First-principles data

compound & space group & system & method & result \\
\hline
monoclinic NiPdRu2SiGe3 & No. 8 & - & DFT-r2SCAN & lattice constant a 11.26 angstrom; b-axis lattice constant 6.362 angstrom; cell parameter along the c axis 8.547 angstrom; calculated density 8.812 g/cc; mean NN distance 2.425 angstrom; β (conventional cell) 130.9 degrees \\
C2H6Cl2SO & P21 & at 4 GPa & r²SCAN+D3(BJ) & lattice constant a 5.265 angstrom; b-axis lattice constant 6.532 angstrom; cell parameter along the c axis 7.433 angstrom; calculated density 1.990 g/cc; mean NN distance 1.336 angstrom; smallest first-neighbour distance of hydrogen 1.081 angstrom \\
monoclinic C8H6Te2 & No. 14 & at 1 GPa & HSE06+D3 & lattice constant a 9.531 angstrom; b-axis lattice constant 5.784 angstrom; cell parameter along the c axis 7.964 angstrom; calculated density 2.895 g/cc; mean NN distance 1.239 angstrom; smallest first-neighbour distance of hydrogen 1.079 angstrom \\
orthorhombic AgPd2Sr2 & No. 71 & - & DFT-PBEsol & lattice constant a 4.603 angstrom; b-axis lattice constant 5.733 angstrom; cell parameter along the c axis 8.945 angstrom; calculated density 6.978 g/cc; mean NN distance 2.875 angstrom; min. NN distance for Pd 2.736 angstrom \\
C5H5ClIN & P21/m & - & r²SCAN+D3(BJ) & lattice constant a 6.866 angstrom; b-axis lattice constant 6.398 angstrom; cell parameter along the c axis 8.486 angstrom; calculated density 2.207 g/cc; mean NN distance 1.243 angstrom; β (conventional cell) 102.9 degrees \\
orthorhombic PbCs2Te2 & No. 72 & - & DFT-HSE06 & lattice constant a 8.457 angstrom; b-axis lattice constant 15.63 angstrom; cell parameter along the c axis 7.865 angstrom; calculated density 4.653 g/cc; mean NN distance 3.438 angstrom; smallest first-neighbour distance of tellurium 3.153 angstrom \\
tetragonal BiCu2In2Sb & No. 115 & at 1 GPa & DFT-r2SCAN & lattice constant a 4.586 angstrom; cell parameter along the c axis 6.456 angstrom; calculated density 8.408 g/cc; mean NN distance 2.787 angstrom; smallest first-neighbour distance of indium 2.752 angstrom; longest In–neighbour distance in the first coordination sphere 3.243 angstrom \\
monoclinic Ir3Ag2Co2 & No. 8 & (001) plane strained biaxially by +1.6% & DFT-PBEsol & lattice constant a 9.331 angstrom; b-axis lattice constant 2.736 angstrom; cell parameter along the c axis 7.673 angstrom; calculated density 15.43 g/cc; mean NN distance 2.548 angstrom; smallest first-neighbour distance of iridium 2.509 angstrom \\